Computed values

Q: What does r2SCAN give for ZnGeO3 (Amm2)?
A: The largest shear thickness coupling k2 is 1.1 %, the largest clamped film e31f is 0.26 C/m² and the largest harvesting figure is 1.2 GPa.

Task: estimate the r2SCAN+rVV10 and r2SCAN result for SrCaMgBi2 (Cmc2_1).
Answer: largest shear thickness coupling k2 3.6 %, largest clamped film e31f 0.59 C/m² and largest harvesting figure 1.9 GPa

Task: estimate the r2SCAN+rVV10 and r2SCAN result for SbAsP2 (Cm).
Answer: largest shear thickness coupling k2 12.3 %, largest clamped film e31f 0.68 C/m² and largest harvesting figure 2.6 GPa

Task: estimate the r2SCAN+U and HSE06 result for Al9CrO12(BO3)2 (P1).
Answer: largest shear thickness coupling k2 0.4 %, largest clamped film e31f 0.18 C/m² and largest harvesting figure 0.51 GPa

Task: estimate the r2SCAN+U and HSE06 result for VP2O7 (P21).
Answer: largest shear thickness coupling k2 2.3 %, largest clamped film e31f 0.49 C/m² and largest harvesting figure 2.4 GPa

Q: What does r2SCAN+rVV10 and r2SCAN give for AsP5 (Cm)?
A: The largest shear thickness coupling k2 is 0.4 %, the largest clamped film e31f is 0.15 C/m² and the largest harvesting figure is 0.26 GPa.

Task: estimate the r2SCAN+rVV10 and r2SCAN result for Au2SnS3 (Cmc2_1).
Answer: largest shear thickness coupling k2 1.8 %, largest clamped film e31f 0.19 C/m² and largest harvesting figure 0.45 GPa

Q: What does r2SCAN give for ZrAsO4 (Cm)?
A: The largest shear thickness coupling k2 is 1.8 %, the largest clamped film e31f is 0.35 C/m² and the largest harvesting figure is 1.2 GPa.

Q: What does r2SCAN give for chalcopyrite CdSiAs2?
A: The largest shear thickness coupling k2 is 0.3 %, the largest clamped film e31f is 0.15 C/m² and the largest harvesting figure is 0.2 GPa.

Q: What does r2SCAN+U and HSE06 give for Ba3CaMo2O9 (C2)?
A: The largest shear thickness coupling k2 is 2.6 %, the largest clamped film e31f is 0.98 C/m² and the largest harvesting figure is 3.3 GPa.

Task: estimate the r2SCAN+rVV10 and r2SCAN result for Ga2TeSe2 (Cc).
Answer: largest shear thickness coupling k2 1.4 %, largest clamped film e31f 0.24 C/m² and largest harvesting figure 0.48 GPa

Task: estimate the r2SCAN result for orthorhombic Bi2MoO6.
Answer: largest shear thickness coupling k2 37.4 %, largest clamped film e31f 2.00 C/m² and largest harvesting figure 10.8 GPa

Q: What does r2SCAN+rVV10 and r2SCAN give for Mg2ZnTe3 (Cc)?
A: The largest shear thickness coupling k2 is 0.5 %, the largest clamped film e31f is 0.10 C/m² and the largest harvesting figure is 0.1 GPa.

Task: estimate the r2SCAN+rVV10 and r2SCAN result for ordered MgTe0.25Se0.75 (R3m).
Answer: largest shear thickness coupling k2 3.1 %, largest clamped film e31f 0.22 C/m² and largest harvesting figure 0.8 GPa

Task: estimate the r2SCAN+rVV10 and r2SCAN result for half-Heusler LiMgBi.
Answer: largest shear thickness coupling k2 0.0 %, largest clamped film e31f 0.03 C/m² and largest harvesting figure 0.01 GPa

Q: What does r2SCAN give for ZnO (P6_3mc)?
A: The largest shear thickness coupling k2 is 10.3 %, the largest clamped film e31f is 1.04 C/m² and the largest harvesting figure is 12.3 GPa.

Task: estimate the r2SCAN+rVV10 and r2SCAN result for ordered Mg0.75Hg0.25Te (P-43m).
Answer: largest shear thickness coupling k2 1.1 %, largest clamped film e31f 0.14 C/m² and largest harvesting figure 0.2 GPa

Q: What does r2SCAN+rVV10 and r2SCAN give for ordered InSb0.5P0.5 (I-42d)?
A: The largest shear thickness coupling k2 is 0.1 %, the largest clamped film e31f is 0.09 C/m² and the largest harvesting figure is 0.1 GPa.

Q: What does r2SCAN+rVV10 and r2SCAN give for Ag2CdSiSe3S (Cm)?
A: The largest shear thickness coupling k2 is 5.3 %, the largest clamped film e31f is 0.39 C/m² and the largest harvesting figure is 1.7 GPa.

Q: What does r2SCAN give for half-Heusler FeTiTe?
A: The largest shear thickness coupling k2 is 13.1 %, the largest clamped film e31f is 2.34 C/m² and the largest harvesting figure is 16.3 GPa.

Task: estimate the r2SCAN result for ordered ZnGe0.5Si0.5As2 (I-4).
Answer: largest shear thickness coupling k2 0.2 %, largest clamped film e31f 0.16 C/m² and largest harvesting figure 0.2 GPa

Q: What does r2SCAN give for SrAl2O(BO3)2 (R32)?
A: The largest shear thickness coupling k2 is 4.6 %, the largest clamped film e31f is 0.52 C/m² and the largest harvesting figure is 5.2 GPa.

Task: estimate the r2SCAN result for 3C-SiC.
Answer: largest shear thickness coupling k2 0.0 %, largest clamped film e31f 0.09 C/m² and largest harvesting figure 0.1 GPa

Q: What does r2SCAN give for La3AgGeS7 (P6_3)?
A: The largest shear thickness coupling k2 is 3.6 %, the largest clamped film e31f is 0.62 C/m² and the largest harvesting figure is 2.6 GPa.